Simulation summary

Q: What does WC give for InB$_2$P$_2$Sb in P3m1?
A: The density of states within about 0.2 eV of the Fermi energy is 0.141 states/eV per atom.

Task: estimate the revTPSS result for MgFePt$_2$ in P4/mmm (biaxially strained by +1% in the (001) plane).
Answer: density of states within about 0.2 eV of the Fermi energy 0.498 states/eV per atom, average band velocity magnitude at E$_F$ 5.140 10⁵ m/s, spin polarisation of the electronic states near the Fermi level -51.27 %, largest local spin magnetic moment μ$_{spin}$ 3.093 μ_B, strain energy 2.030 meV per atom and mean in-plane stress σ$_∥$ (positive = tensile) 2.318 GPa

Q: What does DFT-LDA give for ScZrRuIr in F-43m?
A: The density of states within about 0.2 eV of the Fermi energy is 0.256 states/eV per atom, the polycrystalline shear modulus in the Voigt-Reuss-Hill approximation is 84.82 GPa, the VRH Young's modulus is 223.4 GPa, the second-order elastic constant C$_{11}$ is 324.9 GPa, the second-order elastic constant C$_{12}$ is 142.3 GPa and the second-order elastic constant C$_{44}$ is 80.77 GPa.

Task: estimate the rMS-RPBEl result for V2InC in P63/mmc.
Answer: density of states within about 0.2 eV of the Fermi energy 0.643 states/eV per atom

Task: estimate the r2SCAN+rVV10 result for Nb$_2$PtAu in I4/mmm.
Answer: density of states within about 0.2 eV of the Fermi energy 0.616 states/eV per atom, average band velocity magnitude at E$_F$ 5.796 10⁵ m/s, intraband plasma frequency ω$_p$ (isotropic average) 6.151 eV, in-plane Drude plasma frequency 6.298 eV, Drude plasma frequency for light polarized along c 5.845 eV and ⟨ρλ⟩ (orientational average) 8.975 10⁻¹⁶ Ω m²

Task: estimate the r2SCAN meta-GGA result for NbCu$_2$Ag in P4/mmm.
Answer: density of states within about 0.2 eV of the Fermi energy 0.592 states/eV per atom, average band velocity magnitude at E$_F$ 4.798 10⁵ m/s, intraband plasma frequency ω$_p$ (isotropic average) 5.935 eV, in-plane Drude plasma frequency 6.591 eV, Drude plasma frequency for light polarized along c 4.334 eV and ⟨ρλ⟩ (orientational average) 8.504 10⁻¹⁶ Ω m²

Task: estimate the HSE06 hybrid DFT result for Ta$_4$SnC$_2$As in P$\bar{6}$m2.
Answer: density of states within about 0.2 eV of the Fermi energy 0.311 states/eV per atom

Task: estimate the rev-vdW-DF2 result for IrAl$_5$ in Pmmm (biaxially strained by +2.4% in the (010) plane).
Answer: density of states within about 0.2 eV of the Fermi energy 0.360 states/eV per atom

Q: What does HSE06 hybrid DFT give for Sc$_4$Ru$_3$In in P4/mmm?
A: The density of states within about 0.2 eV of the Fermi energy is 0.437 states/eV per atom.

Task: estimate the LAK result for LiSnP in P63mc (on the lattice of LiZnP) (remark: doubtful).
Answer: density of states within about 0.2 eV of the Fermi energy 0.357 states/eV per atom

Task: estimate the r2SCAN+D3(BJ) result for ordered HgBr$_{0.5}$I$_{0.5}$ in P4$_2$cm (with the lattice vectors of Au$_2$BrI).
Answer: density of states within about 0.2 eV of the Fermi energy 0.912 states/eV per atom

Q: What does HSE06 hybrid DFT give for Ag$_5$Pd in P$\bar{6}$2m (with the lattice vectors of Ag$_5$In)?
A: The density of states within about 0.2 eV of the Fermi energy is 0.269 states/eV per atom.

Task: estimate the HSE06 hybrid DFT result for HfNbCr$_4$ in F$\bar{4}$3m.
Answer: density of states within about 0.2 eV of the Fermi energy 0.393 states/eV per atom

Task: estimate the HISS+SOC result for La$_2$GaGe in Fm$\bar{3}$m.
Answer: density of states within about 0.2 eV of the Fermi energy 0.517 states/eV per atom and average band velocity magnitude at E$_F$ 5.666 10⁵ m/s

Task: estimate the DFT (PBEsol) result for Cu$_2$CrBr$_6$ in R$\bar{3}$ (with the lattice vectors of Cu$_2$MoBr$_6$).
Answer: density of states within about 0.2 eV of the Fermi energy 1.342 states/eV per atom, spin polarisation of the electronic states near the Fermi level 8.19 % and largest local spin magnetic moment μ$_{spin}$ 3.272 μ_B

Task: estimate the HSEsol+SOC result for InAu$_2$Sb in Pm (+1.5% [010] uniaxial strain, lateral dimensions fixed) (remark: doubtful: it relaxed to a cell whose proportions differ from the given one's by over 8%).
Answer: density of states within about 0.2 eV of the Fermi energy 0.339 states/eV per atom, average band velocity magnitude at E$_F$ 9.930 10⁵ m/s, strain energy 1.725 meV per atom and σ (uniaxial, tension positive) 1.655 GPa

Task: estimate the HSE06 hybrid DFT result for Ti$_3$Bi in Pm$\bar{3}$n.
Answer: density of states within about 0.2 eV of the Fermi energy 1.079 states/eV per atom

Task: estimate the r2SCAN meta-GGA result for zinc silicon diarsenide in R3m (at 1.5 gigapascals).
Answer: density of states within about 0.2 eV of the Fermi energy 0.098 states/eV per atom

Task: estimate the DFT (PBEsol) result for ScPdCdZn in F$\bar{4}$3m.
Answer: density of states within about 0.2 eV of the Fermi energy 0.569 states/eV per atom, average band velocity magnitude at E$_F$ 5.488 10⁵ m/s, polycrystalline shear modulus in the Voigt-Reuss-Hill approximation 21.18 GPa, VRH Young's modulus 59.62 GPa, second-order elastic constant C$_{11}$ 115.8 GPa and second-order elastic constant C$_{12}$ 103.5 GPa

Q: What does HSE06 hybrid DFT give for CaLaPt$_4$ in F$\bar{4}$3m?
A: The density of states within about 0.2 eV of the Fermi energy is 0.659 states/eV per atom.

Q: What does rVV10 give for HfZr2Se3Te3 in P3m1 (at 1.5 GPa)?
A: The density of states within about 0.2 eV of the Fermi energy is 0.270 states/eV per atom.

Task: estimate the HSE06 hybrid DFT result for TaCo$_2$B$_2$ in I4/mmm (biaxially strained by -1.5% in the (110) plane).
Answer: density of states within about 0.2 eV of the Fermi energy 0.318 states/eV per atom, strain energy 10.08 meV per atom and mean in-plane stress σ$_∥$ (positive = tensile) -11.81 GPa

Task: estimate the BEEF-vdW result for AlBAsSb in Pmm2.
Answer: density of states within about 0.2 eV of the Fermi energy 0.056 states/eV per atom

Task: estimate the SCAN result for Hf$_4$VRu in P4/mmm (remark: not the ground state).
Answer: density of states within about 0.2 eV of the Fermi energy 0.856 states/eV per atom, spin polarisation of the electronic states near the Fermi level -11.39 % and largest local spin magnetic moment μ$_{spin}$ 2.112 μ_B